compound  space group  method  formation energy [eV per atom]
Cd2TeCl3  No. 14  r²SCAN+D4  -1.1